Computed values

With GGA-PBE, we obtain for an isolated sheet of PtSSe (+2% biaxial strain in its plane) a mean distance to the nearest neighbour of 2.455 Å, a height between the outermost atoms of 2.550 Å, a shortest distance from Pt to its first shell of neighbours of 2.421 Å and a longest distance from Pt to its first shell of neighbours of 2.538 Å.
With r²SCAN, we obtain for HfN6Ti2V3 in C2/m (+2% uniaxial strain along [001], other dimensions held) a mean distance to the nearest neighbour of 2.078 Å, a shortest distance from Ti to its first shell of neighbours of 2.087 Å and a longest distance from Ti to its first shell of neighbours of 2.199 Å.
Calculations on AgInCuSn in Pmn21 (+1.2% shear strain between [100] and [010]) with GGA-PBEsol yield a mean distance to the nearest neighbour of 2.692 Å, a shortest distance from Sn to its first shell of neighbours of 2.713 Å and a longest distance from Sn to its first shell of neighbours of 3.321 Å.
Calculations on Ag2Ga3 in P-3m1 (on the lattice of Ni2Ga3) with GGA-PBE yield a mean distance to the nearest neighbour of 2.388 Å and a mean distance from the Ag site to its 11 nearest neighbours of 2.593 Å.